Computed values

DFT (PBE) predicts that monoclinic Ge6TeS2Se3 (space group Cm, #8) has a mean atomic volume of 25.9 Å3/atom.
PW91 gives zeta phase Zn13Fe (+3% shear deformation between [100] and [010]) a D(E) averaged from about 0.4 eV below to about 0.4 eV above E_F of 0.292 states/eV per atom, a strain-induced change in total energy of 2.937 meV/atom and a tangential stress of 2.233 GPa.